Calculated properties

compound; space group; method; result
NiSeO2; P1; r2SCAN+U shifted to the HSE06 gap; "calculated absorption edge offset above Eg 0.24 eV; lowest photon energy with direct absorption coefficient α_dir ≥ 10 μm⁻¹ 2.53 eV; 589 nm absorption coefficient due to k-conserving transitions 0.00 per μm; ideal solar cell efficiency η (thickness L = 0.5 μm, direct absorption) 12.5 %"
RbAgCdBr4; P21/m; r2SCAN+rVV10; "hole effective mass along the b axis 0.61 m_e; hole eff. mass (10° from [10−1]) 15 m_e"
CaV(AsO4)2; C2/m; r2SCAN+U; "first-neighbor distance r(As–O) 1.64 angstrom; first-neighbor distance r(V–O) 1.84 angstrom; first-neighbor distance r(Ca–O) 2.35 angstrom"
ordered NaMgAs0.5P0.5; P4mm; r2SCAN; "electron effective mass for density of states calculations 0.24 m_e; effective density of states for electrons at T = 300 K 2.9e+18 per cm³; energy separation to the next conduction band 0.33 eV; hole effective mass 0.72 m_e; hole density-of-states effective mass 3.5 m_e; 300 K effective density of valence-band states NV 1.7e+20 per cm³"
CaMgCu2; R-3m; r2SCAN; "lightness (L*) 88; CIELAB a* (+ red, − green) -2; b* 7; C*ab 8"
Zr4InPN2; P-6m2; r2SCAN; "average QTAIM atomic volume of Zr 13.8 Å³; average QTAIM atomic volume of In 28.5 Å³; average QTAIM atomic volume of P 21.1 Å³; average QTAIM atomic volume of N 13.0 Å³"
Pd7InP2Te2; I4/mmm; r2SCAN; "interband part of Im ε(ω) at a photon energy of 0.5 eV 30; interband part of Im ε(ω) at a photon energy of 0.75 eV 36; interband part of Im ε(ω) at a photon energy of 1 eV 46; interband part of Im ε(ω) at a photon energy of 1.25 eV 43; interband part of Im ε(ω) at a photon energy of 1.5 eV 43; interband part of Im ε(ω) at a photon energy of 2 eV 23"
AgCu3Se2; C2/m; r2SCAN; "interband part of Im ε(ω) at a photon energy of 0.5 eV 3.1; interband part of Im ε(ω) at a photon energy of 0.75 eV 3.7; interband part of Im ε(ω) at a photon energy of 1 eV 5.9; interband part of Im ε(ω) at a photon energy of 1.25 eV 9.5; interband part of Im ε(ω) at a photon energy of 1.5 eV 12; interband part of Im ε(ω) at a photon energy of 2 eV 12"
CsCa(CO3)F; P-62m; HSE06; calculated band gap 6.38 eV
KNaCd3O4; Cm; r2SCAN shifted to the HSE06 gap; "n∞ 2.02; ε∞ 4.06; refractive index at 589 nm 2.31; long-wavelength birefringence 0.119; optical birefringence at 589 nm 0.155; lowest photon energy with direct absorption coefficient α_dir ≥ 1 μm⁻¹ 1.76 eV"
Cu2MnSbO4; P-3m1; r2SCAN; "Curie point 350 K; molecular-field ordering temperature 663 K; paramagnetic Curie temperature θp 663 K; magnon energy bandwidth 125 meV"
CaAg2SiS4; I222; r2SCAN; "electron effective mass for density of states calculations 0.32 m_e; effective density of states for electrons at T = 300 K 4.5e+18 per cm³; energy separation to the next conduction band 0.85 eV; hole effective mass 0.42 m_e; hole density-of-states effective mass 0.47 m_e; 300 K effective density of valence-band states NV 8e+18 per cm³"